Au(100) surface carrying 17.8 adsorbed sulfur atoms per nm², with no termination before adsorption, reaction 1/2 S2(g) → S(surface), 1.34 nm² cell / RPBE//r²SCAN+rVV10 (remark: r2SCAN+rVV10 missed its lab check; a rebuilt layer, which a real surface needn't reach) / mean ΔE_rxn from zero up to this coverage: -0.59 eV / avg. reaction energy, initial coverage 11.9 nm⁻², final coverage as stated: -0.48 eV
Co(0001) surface carrying 6.3 adsorbed chlorine atoms per nm², with no termination before adsorption, reaction 1/2 Cl2(g) → Cl(surface), 0.63 nm² cell / RPBE//r²SCAN+rVV10 (remark: r2SCAN+rVV10 missed its lab check) / mean ΔE_rxn from zero up to this coverage: -1.85 eV / avg. reaction energy, initial coverage 4.8 nm⁻², final coverage as stated: -1.81 eV